Computed values

Al2Ni4ThCe [P-6m2]
functional: r²SCAN
formation energy per atom: -0.53 eV per atom

RuTiCa2O6 [P21/c]
functional: r²SCAN
cell volume per atom: 11.2 Å3/atom

KCaP [F-43m]
functional: r2SCAN+rVV10
net spin moment: 0.00 μ_B/atom

Cd3SrO4 [Pm-3m]
functional: HSE
net spin moment: 0.00 μ_B/atom

Co4MnP [P4/nmm]
functional: r²SCAN
net spin moment: 1.63 μ_B/atom

Pt2NiFeMn [Cm]
functional: r²SCAN
formation energy per atom: -0.33 eV per atom

PaF4 (protactinium tetrafluoride) [P213]
functional: r²SCAN
crystallographic density Dx: 6.71 g/cm³
energy relative to the most stable decomposition products: 116 meV per atom
crystal binding energy relative to isolated atoms: 6.00 eV per atom
experimental value: PaF4 (monoclinic, ZrF4 type, C2/c): density 6.36 g/cm³

GeSb4Te4 [P-3m1]
functional: vdW-DF3-opt2
net spin moment: 0.00 μ_B/atom